Calculated properties

* process HCl + Si2H6 → SiH3Cl + SiH4 in the aqueous phase, in pure water, 1 M undissociated molecules, continuum solvation only: r2SCAN-D4/SMD//B3LYP-D4 (remark: checked against only a few measurements) Gibbs energy of reaction at 25 °C -81.3 kJ/mol
* process H2O2 + Si(GeH3)2(OSiH3)2 → H2O + Si(GeH3)(OGeH3)(OSiH3)2 in the aqueous phase, in pure water, 1 M undissociated molecules, continuum solvation only: ωB97M-V/SMD//B3LYP-D4 (remark: checked against only a few measurements) Gibbs energy of reaction at 25 °C -473.3 kJ/mol, electronic energy of reaction -490.5 kJ/mol
* the aqueous reaction H2O + As(OH)2(OAs(OH)2) → As(OH)3 + As(OH)3, undissociated molecules at 1 mol/L in pure water, no explicit solvent: LC-ωPBE-D3(BJ)/SMD//B3LYP-D4 (remark: checked against only a few measurements) Gibbs energy of reaction at 25 °C -11.2 kJ/mol
* process H2O + GeH2F(GeH3) → GeH4 + GeH2F(OH) in the aqueous phase, in pure water, 1 M undissociated molecules, continuum solvation only: PBE0-D3(BJ)/SMD//B3LYP-D4 (remark: checked against only a few measurements) Gibbs energy of reaction at 25 °C -5.4 kJ/mol
* process Br2 + SiH2(SiH3)2 → SiH3Br + SiH2Br(SiH3) in the aqueous phase, in pure water, 1 M undissociated molecules, continuum solvation only: LC-ωPBE-D3(BJ)/SMD//B3LYP-D4 (remark: checked against only a few measurements) Gibbs energy of reaction at 25 °C -270.2 kJ/mol
* aqueous reaction CH3C(O)OOH + H8OSi4 (SMILES O[SiH]1[SiH2][SiH2][SiH2]1) → CH3COOH + H8O2Si4 (SMILES O[SiH]1O[SiH2][SiH2][SiH2]1), in pure water, 1 M undissociated molecules, continuum solvation only: r2SCAN-D4/SMD//B3LYP-D4 (remark: checked against only a few measurements) Gibbs energy of reaction at 25 °C -531.1 kJ/mol
* the aqueous reaction CH3C(O)OOH + SiHF(GeH3)2 → CH3COOH + SiF(OH)(GeH3)2, undissociated molecules at 1 mol/L in pure water, no explicit solvent: ωB97M-V/C-PCM//B3LYP-D4 (remark: checked against only a few measurements) Gibbs energy of reaction at 25 °C -433.8 kJ/mol
* reaction of Hf(OH)3(OHfF(OH)2) with H2O in water to yield HfF(OH)3 and Hf(OH)4, in pure water, 1 M undissociated molecules, continuum solvation only: ωB97M-V/C-PCM//B3LYP-D4 (remark: checked against only a few measurements) Gibbs energy of reaction at 25 °C -1.0 kJ/mol
* reaction of Si(OH)3(OP(O)(OH)2) with HF in water to yield P(O)F(OH)2 and Si(OH)4, in pure water, 1 M undissociated molecules, continuum solvation only: LC-ωPBE-D3(BJ)/SMD//B3LYP-D4 (remark: checked against only a few measurements; the continuum hydrates HF too weakly) Gibbs energy of reaction at 25 °C -12.0 kJ/mol
* the aqueous reaction HF + SnH3(GeH3) → GeH3F + SnH4, undissociated molecules at 1 mol/L in pure water, no explicit solvent: ωB97M-V/C-PCM//B3LYP-D4 (remark: checked against only a few measurements) Gibbs energy of reaction at 25 °C -10.6 kJ/mol
* process SiF3(SnH3) + H2O2 → SiF3(OSnH3) + H2O in the aqueous phase, in pure water, 1 M undissociated molecules, continuum solvation only: PBE0-D3(BJ)/SMD//B3LYP-D4 (remark: checked against only a few measurements) Gibbs energy of reaction at 25 °C -454.5 kJ/mol
* process Si(CH3)3(OSiF3) + H2O → Si(OH)(CH3)3 + SiF3(OH) in the aqueous phase, in pure water, 1 M undissociated molecules, continuum solvation only: r2SCAN-D4/SMD//B3LYP-D4 (remark: checked against only a few measurements) Gibbs energy of reaction at 25 °C 11.1 kJ/mol
* reaction of SiF3(OB(OH)2) with H2O in water to yield B(OH)3 and SiF3(OH), in pure water, 1 M undissociated molecules, continuum solvation only: PBE0-D3(BJ)/SMD//B3LYP-D4 (remark: checked against only a few measurements) Gibbs energy of reaction at 25 °C -15.4 kJ/mol
* the aqueous reaction HF + Si(OH)(AsH2)(SiH3)2 → SiF(OH)(AsH2)(SiH3) + SiH4, undissociated molecules at 1 mol/L in pure water, no explicit solvent: ωB97M-V/C-PCM//B3LYP-D4 (remark: checked against only a few measurements) Gibbs energy of reaction at 25 °C -141.6 kJ/mol
* reaction of Mo(O)2(OH)(OMo(O)2(OH)) with NH2OH in water to yield Mo(O)2(OH)(ONH2) and Mo(O)2(OH)2, in pure water, 1 M undissociated molecules, continuum solvation only: DLPNO-CCSD(T)/CBS//B3LYP-D4 plus ωB97M-V/SMD solvation (remark: checked against only a few measurements) Gibbs energy of reaction at 25 °C -16.1 kJ/mol
* process Br2 + GaCl2(SbH2)(H2O) → SbH2Br + GaBrCl2(H2O) in the aqueous phase, in pure water, 1 M undissociated molecules, continuum solvation only: LC-ωPBE-D3(BJ)/SMD//B3LYP-D4 (remark: checked against only a few measurements) Gibbs energy of reaction at 25 °C -247.2 kJ/mol